Calculated properties

Task: estimate the DFT (r2SCAN) result for substitutional Zr on the Hf site in HfIrCuAl (F-43m) (site fraction 1/8).
Answer: substitution energy 0.1 eV

Task: estimate the r²SCAN+SOC result for substitutional Zn on the Mg site in Ba2MgPtO6 (Fm-3m) (site fraction 1/4).
Answer: substitution energy 3.1 eV

Q: What does hybrid DFT (HSE06) give for substitutional Ni on the Ge site in Ti5Ge3 (P63/mcm) (site fraction 1/12)?
A: The substitution energy is 1.9 eV.

Q: What does DFT (r2SCAN) give for substitutional N on the O site in LaIrSbO6 (P312) (site fraction 1/18) (remark: doubtful: the reference from which the result counts may be unsound)?
A: The substitution energy is 3.2 eV.

Task: estimate the r²SCAN+D3(BJ)-ATM+SOC result for substitutional P on the Se site in ordered YTe0.5Se0.5 (P63/mmc) (site fraction 1/8) (remark: doubtful: it includes the strain energy of another functional's geometry).
Answer: substitution energy -0.3 eV

Q: What does PET-MAD-S 1.6 (machine-learned potential) give for substitutional Si on the Ga site (next to 6 Co and 2 Fe) in FeCo5Ga6 (C2/m) (site fraction 1/12)?
A: The substitution energy is -0.6 eV.

Task: estimate the r²SCAN+D3(BJ)-ATM result for substitutional Sb on the S site (site 2 of 4) in wurtzite-kesterite Ag2ZnSiS4 (site fraction 1/16) (remark: doubtful: it includes the strain energy of another functional's geometry).
Answer: substitution energy 2.6 eV

Task: estimate the hybrid DFT (HSE06) result for In substituting for Pd (site 2 of 3) in RhPd3Te6 (R3) (1 in 12) (remark: doubtful).
Answer: substitution energy 0.5 eV

Q: What does DFT (r2SCAN) give for substitutional Mo on the Sb site (3-fold site) in Sb2AsS2 (C2/m) (site fraction 1/12) (remark: doubtful: it includes the strain energy of another functional's geometry)?
A: The substitution energy is 1.3 eV.

Task: estimate the PET-OMat-S (machine-learned potential) result for substitutional vanadium on the Hf site in a sheet of Hf3S4Se2 (site fraction 1/12).
Answer: substitution energy 2.6 eV

Q: What does DFT (r2SCAN) give for substitutional Sn on the Sb site (site 2 of 3) in ordered GaP0.25Sb0.75 (R3m) (site fraction 1/12)?
A: The substitution energy is 0.8 eV.

Task: estimate the PET-OMat-S (machine-learned potential) result for substitutional Rb on the Cs site (site 1 of 2) in Cs3ReO4 (I-42m) (site fraction 1/12).
Answer: substitution energy 0.1 eV

Task: estimate the DFT (r2SCAN) result for substitutional Sc on the Zr site in Hf2ZrC2 (R-3m) (site fraction 1/7).
Answer: substitution energy 0.6 eV

Task: estimate the r²SCAN+D3(BJ) result for substitutional Mo on the Hf site in Hf2PSe2 (R-3m) (site fraction 1/14) (remark: doubtful).
Answer: substitution energy 2.6 eV

Q: What does DFT (r2SCAN) give for Mn substituting for Hf (site 2 of 2) in Hf3TaRu4 (P4/mmm) (1 in 12) (remark: doubtful)?
A: The substitution energy is 0.5 eV.

Task: estimate the DFT (PBEsol) result for substitutional Cd on the In site (site 1 of 2) in In2Al4N5As (P3m1) (site fraction 1/6).
Answer: substitution energy 0.4 eV